compound  case  functional  remark  result
an isolated pair of neutral O and Ag atoms  lowest electronic state found, head-on collision, by centre-of-mass energy  scalar-relativistic r2SCAN  not checked against measurements  distance of closest approach at 1000 eV 0.4552 Å; distance of closest approach at 3000 eV 0.2951 Å
pair of neutral Kr and W atoms in vacuum  lowest electronic state found, head-on collision, by centre-of-mass energy  scalar-relativistic ωB97M-V  not checked against measurements  distance of closest approach at 300 eV 0.933 Å; distance of closest approach at 1000 eV 0.686 Å; distance of closest approach at 3000 eV 0.507 Å
pair of neutral Ca and Sn atoms in vacuum  lowest electronic state found, head-on collision, by centre-of-mass energy  scalar-relativistic MP2  not checked against measurements  distance of closest approach at 1000 eV 0.603 Å; distance of closest approach at 3000 eV 0.4107 Å
an isolated pair of neutral Xe atoms  lowest electronic state found, head-on collision, by centre-of-mass energy  scalar-relativistic Hartree-Fock  the same calculation in r2SCAN missed its lab check on noble gases' repulsion below 80 eV  distance of closest approach at 1000 eV 0.761 Å; distance of closest approach at 3000 eV 0.541 Å
pair of neutral Y and In atoms in vacuum  lowest electronic state found, head-on collision, by centre-of-mass energy  scalar-relativistic CCSD(T)  not checked against measurements  distance of closest approach at 10 eV 1.827 Å; distance of closest approach at 30 eV 1.526 Å; distance of closest approach at 100 eV 1.201 Å; distance of closest approach at 300 eV 0.935 Å; distance of closest approach at 1000 eV 0.692 Å; distance of closest approach at 3000 eV 0.4874 Å
an isolated pair of neutral Si and Fe atoms  lowest electronic state found, head-on collision, by centre-of-mass energy  scalar-relativistic MP2  not checked against measurements  distance of closest approach at 100 eV 0.881 Å; distance of closest approach at 300 eV 0.671 Å; distance of closest approach at 1000 eV 0.4496 Å; distance of closest approach at 3000 eV 0.2973 Å
an isolated pair of neutral Ne and Sn atoms  lowest electronic state found, head-on collision, by centre-of-mass energy  scalar-relativistic Hartree-Fock  not checked against measurements  distance of closest approach at 1 eV 2.117 Å; distance of closest approach at 3 eV 1.794 Å; distance of closest approach at 10 eV 1.486 Å; distance of closest approach at 30 eV 1.237 Å; distance of closest approach at 100 eV 0.979 Å; distance of closest approach at 300 eV 0.727 Å
an isolated pair of neutral Ti and I atoms  lowest electronic state found, head-on collision, by centre-of-mass energy  scalar-relativistic MP2  not checked against measurements  distance of closest approach at 30 eV 1.450 Å; distance of closest approach at 100 eV 1.146 Å; distance of closest approach at 300 eV 0.871 Å; distance of closest approach at 1000 eV 0.613 Å; distance of closest approach at 3000 eV 0.4282 Å
an isolated pair of neutral Mn and Ge atoms  lowest electronic state found, head-on collision, by centre-of-mass energy  scalar-relativistic Hartree-Fock  not checked against measurements  distance of closest approach at 1000 eV 0.538 Å; distance of closest approach at 3000 eV 0.3813 Å
an isolated pair of neutral Cu and Pd atoms  lowest electronic state found, head-on collision, by centre-of-mass energy  scalar-relativistic LDA  not checked against measurements  distance of closest approach at 1 eV 1.734 Å; distance of closest approach at 3 eV 1.656 Å; distance of closest approach at 10 eV 1.500 Å; distance of closest approach at 30 eV 1.304 Å; distance of closest approach at 100 eV 1.057 Å; distance of closest approach at 300 eV 0.828 Å
pair of neutral N and Ru atoms in vacuum  lowest electronic state found, head-on collision, by centre-of-mass energy  scalar-relativistic PBE0  not checked against measurements  distance of closest approach at 1000 eV 0.4234 Å; distance of closest approach at 3000 eV 0.2754 Å
pair of neutral K and Te atoms in vacuum  lowest electronic state found, head-on collision, by centre-of-mass energy  scalar-relativistic CCSD(T)  not checked against measurements  distance of closest approach at 1 eV 2.217 Å; distance of closest approach at 3 eV 2.066 Å; distance of closest approach at 10 eV 1.788 Å; distance of closest approach at 30 eV 1.478 Å; distance of closest approach at 100 eV 1.157 Å; distance of closest approach at 300 eV 0.862 Å
an isolated pair of neutral Cl and Bi atoms  lowest electronic state found, head-on collision, by centre-of-mass energy  scalar-relativistic r2SCAN  not checked against measurements  distance of closest approach at 300 eV 0.876 Å; distance of closest approach at 1000 eV 0.629 Å; distance of closest approach at 3000 eV 0.4376 Å
an isolated pair of neutral Pd and W atoms  lowest electronic state found, head-on collision, by centre-of-mass energy  scalar-relativistic PBE0  not checked against measurements; lacks spin-orbit coupling, which matters here  distance of closest approach at 1 eV 1.885 Å; distance of closest approach at 3 eV 1.792 Å; distance of closest approach at 10 eV 1.623 Å; distance of closest approach at 30 eV 1.418 Å; distance of closest approach at 100 eV 1.175 Å
pair of neutral Sc and Br atoms in vacuum  lowest electronic state found, head-on collision, by centre-of-mass energy  scalar-relativistic LDA  not checked against measurements  distance of closest approach at 1 eV 1.732 Å; distance of closest approach at 3 eV 1.673 Å; distance of closest approach at 10 eV 1.533 Å; distance of closest approach at 30 eV 1.326 Å; distance of closest approach at 100 eV 1.042 Å; distance of closest approach at 300 eV 0.789 Å
pair of neutral Se and Hg atoms in vacuum  lowest electronic state found, head-on collision, by centre-of-mass energy  scalar-relativistic CCSD(T)  not checked against measurements  distance of closest approach at 1 eV 2.045 Å; distance of closest approach at 3 eV 1.896 Å; distance of closest approach at 10 eV 1.678 Å; distance of closest approach at 30 eV 1.445 Å; distance of closest approach at 100 eV 1.177 Å; distance of closest approach at 300 eV 0.943 Å
an isolated pair of neutral Ne and Au atoms  lowest electronic state found, head-on collision, by centre-of-mass energy  scalar-relativistic r2SCAN  not checked against measurements  distance of closest approach at 1 eV 2.041 Å; distance of closest approach at 3 eV 1.766 Å; distance of closest approach at 10 eV 1.488 Å; distance of closest approach at 30 eV 1.249 Å; distance of closest approach at 100 eV 0.984 Å; distance of closest approach at 300 eV 0.750 Å
an isolated pair of neutral Zr and In atoms  lowest electronic state found, head-on collision, by centre-of-mass energy  scalar-relativistic CCSD(T)  not checked against measurements; less sure, as one determinant describes the pair poorly  distance of closest approach at 10 eV 1.795 Å
pair of neutral Zn and Lu atoms in vacuum  lowest electronic state found, head-on collision, by centre-of-mass energy  scalar-relativistic Hartree-Fock  not checked against measurements  distance of closest approach at 1000 eV 0.650 Å; distance of closest approach at 3000 eV 0.4742 Å
an isolated pair of neutral Ga and Hg atoms  lowest electronic state found, head-on collision, by centre-of-mass energy  scalar-relativistic r2SCAN  not checked against measurements  distance of closest approach at 1 eV 2.098 Å; distance of closest approach at 3 eV 1.919 Å; distance of closest approach at 10 eV 1.673 Å; distance of closest approach at 30 eV 1.429 Å; distance of closest approach at 100 eV 1.159 Å; distance of closest approach at 300 eV 0.918 Å
an isolated pair of neutral Be and Zr atoms  lowest electronic state found, head-on collision, by centre-of-mass energy  scalar-relativistic ωB97M-V  not checked against measurements  distance of closest approach at 1 eV 1.862 Å; distance of closest approach at 3 eV 1.598 Å; distance of closest approach at 10 eV 1.270 Å; distance of closest approach at 30 eV 1.028 Å; distance of closest approach at 100 eV 0.769 Å; distance of closest approach at 300 eV 0.543 Å
pair of neutral Ni and Br atoms in vacuum  lowest electronic state found, head-on collision, by centre-of-mass energy  scalar-relativistic Hartree-Fock  not checked against measurements  distance of closest approach at 1000 eV 0.576 Å; distance of closest approach at 3000 eV 0.3999 Å
pair of neutral Ar and Au atoms in vacuum  lowest electronic state found, head-on collision, by centre-of-mass energy  scalar-relativistic r2SCAN  not checked against measurements  distance of closest approach at 1000 eV 0.619 Å; distance of closest approach at 3000 eV 0.4353 Å
pair of neutral N and Mg atoms in vacuum  lowest electronic state found, head-on collision, by centre-of-mass energy  scalar-relativistic LDA  not checked against measurements  distance of closest approach at 1 eV 1.498 Å; distance of closest approach at 3 eV 1.396 Å; distance of closest approach at 10 eV 1.188 Å; distance of closest approach at 30 eV 0.929 Å; distance of closest approach at 100 eV 0.654 Å; distance of closest approach at 300 eV 0.4623 Å